| Compound | Symmetry | Case | Theory | Result |
|---|---|---|---|---|
| In2 N5 Sc2 Y1 | Cm, no. 8 | +4.5% biaxial strain in the (001) plane | DD-PBE0 | calculated VBM–CBM gap 2.1 eV |
| Hg1 N1 Zr2 | Cmcm, no. 63 | - | vdW-DF3-opt1 | formation energy from the elements -1.2 eV/atom |